First-principles data

PET-OMat-S (machine-learned potential) predicts that ZrCu4Al (F-43m) has an incompressibility of 130 GPa.
GGA-PBEsol predicts that trigonal Al1 Au2 Mg1 Zn1 (P3m1, #156) has an incompressibility of 101 GPa.
vdW-DF2 gives Al_In in monoclinic Hf4 In2 N7 Sc1 (C2/m, #12) (substituted fraction x = 1/4) (remark: doubtful: it includes the strain energy of another functional's geometry) a substitution energy of -2.9 eV.
PET-OMat-S (machine-learned potential) gives hexagonal Al6 Fe1 Ge2 (P-62m, #189) a mean atomic volume of 16 A^3/atom.